First-principles data

crystal; symmetry; case; method; remark; result; measured
(CO2)2(SO3); P21; -; r2SCAN+rVV10; -; "hole self-trapping energy 0.35 eV; depth of the self-trapped hole's level 1.07 eV"; -
α-stannous sulfide; Pnma, orthorhombic; -; rev-vdW-DF2; -; net moment 0.0 μB/atom; -
Rh5In4Al; C2/m; (31-2) surface; r2SCAN+rVV10; -; surface energy 1.6 J/m2; -
rhombohedral YLuO₃; R3̄, rhombohedral; -; derived from a search for surface states (r2SCAN); -; share of the crystal's semilocal gap that the face keeps 77 %; -
Tm5PdGe2; Cmcm; -; r2SCAN meta-GGA; -; volume 24 Å³/atom; -
triclinic MgSn₂F₁₀·2H₂O; P1̄, triclinic; -; HSE06 hybrid DFT; -; calculated band gap 7.0 eV; -
triclinic BiNaKS₂; P1̄, triclinic; -; r2SCAN+rVV10; -; volume 29 Å³/atom; -
orthorhombic ZrAcO₂N; Pnma, orthorhombic; -; r2SCAN meta-GGA; -; "density 8.24 g/cm³; energy above competing phases -11 meV/atom; cohesive energy 6.97 eV/atom"; -
rhombohedral SnSr₃SeS₃; R3m, rhombohedral; neutral S vacancy defect, S-rich; r2SCAN meta-GGA; -; defect formation energy 3.9 eV; -
orthorhombic Nd₂Se₃ (dineodymium triselenide); Pnma, orthorhombic; -; HSE06+D3; 4f levels left out; calculated band gap 1.0 eV; Nd2Se3 (I-43d): band gap = 1.6 eV
orthorhombic Bi₂PbNi; Pnma, orthorhombic; -; r2SCAN meta-GGA; -; net moment 0.0 μB/atom; -
trigonal Sn₂In₃Zn₂N₇; P3, trigonal; -; HSE06 hybrid DFT; -; "calculated least direct gap 0.28 eV; calculated band gap with spin-orbit coupling 0.28 eV"; -